InGaS<sub>3</sub> (No. 161), -1.5% biaxial strain in the (0001) plane by GGA-PBEsol (remark: without LO-TO splitting) → maximum zone-center phonon frequency (no LO-TO splitting) 357 cm^-1
HfZrNb<sub>2</sub>Se<sub>8</sub> (No. 25), at 7.5 GPa by GGA-PBEsol → mean atomic volume 20.2 Å³ per atom
NaCsGeF<sub>6</sub> (No. 216) by GGA-PBEsol → mean atomic volume 17.0 Å³ per atom
TiAl (No. 187), +3% biaxial strain in the (0001) plane by r²SCAN → calculated band gap 0.00 eV [lab value: unstrained TiAl (phase not stated): band gap 0 eV (metallic, no gap)]
Ga<sub>2</sub>Al<sub>2</sub>GeO<sub>8</sub> (No. 12), at 6 GPa by HSE06@PBE → calculated lowest direct band-gap energy E<sub>dir</sub> 5.249 eV
Sn<sub>2</sub>GeSi (No. 8), +1.6% uniaxial strain along [100] by PET-OMat-S (machine-learned potential) → energy difference ΔE with respect to the unstrained lattice 1.880 meV/atom, axial stress under uniaxial loading (tensile positive) 1.311 GPa
CuAlAsBr (No. 24), +0.8% biaxial strain in the (001) plane by GGA-PBE → energy difference ΔE with respect to the unstrained lattice 0.774 meV/atom, direction-averaged in-plane stress σ<sub>ip</sub> (positive for tension) 0.628 GPa
Na<sub>2</sub>H<sub>2</sub>OTe (No. 6) by HSE → calculated band gap 2.39 eV
YLuAl2O6 (P-3m1), +1.2% uniaxial strain along [0001] by r²SCAN → m<sub>h</sub>* (harmonic average over directions) 1.290 m₀, energy difference ΔE with respect to the unstrained lattice 0.873 meV/atom, axial stress under uniaxial loading (tensile positive) 2.163 GPa
NbWSe<sub>3</sub>S, two-dimensional crystal, +1.6% biaxial strain in its plane by GFN1-xTB (tight binding) → mean density of states in a window of roughly ±0.2 eV centred on E<sub>F</sub> 0.759 states/eV per atom, energy difference ΔE with respect to the unstrained lattice 4.238 meV/atom, average in-plane stress (tensile positive) 1.247 N/m
zinc-blende BP (F-43m), -4.5% biaxial strain in the (111) plane, other dimensions held by GGA-PBEsol → minimum optical phonon frequency ω<sub>min</sub> at the Γ point (imaginary modes negative) 863.3 cm^-1, ⟨ε<sub>∞</sub>⟩ 9.395, n<sub>avg</sub> (long-wavelength limit, mean over directions) 3.065, double refraction (n<sub>e</sub> − n<sub>o</sub>) 0.058 [lab value: unstrained BP (F-43m): electronic permittivity 7.8 (300 K), refractive index 3.25 (at 589 nm)]
alpha-quartz SiO2 (P3221), -0.75% biaxial strain in the (11-20) plane by GGA-PBEsol → energy difference ΔE with respect to the unstrained lattice 0.543 meV/atom, direction-averaged in-plane stress σ<sub>ip</sub> (positive for tension) -0.720 GPa
Hf<sub>3</sub>ZrCN<sub>3</sub> (No. 160), +1% uniaxial strain along [0001] by GGA-PBE → average lateral strain -0.251 %
PbAl<sub>2</sub>HfO<sub>6</sub> (No. 155) by LDA → calculated band gap 2.32 eV
Sr2ZnWO6 (Fm-3m), at 2 GPa by GGA-PBE → conduction-band effective mass 1.65 m₀
SnSb (No. 123) by GGA-PBE → minimum optical phonon frequency ω<sub>min</sub> at the Γ point (imaginary modes negative) 21.37 cm^-1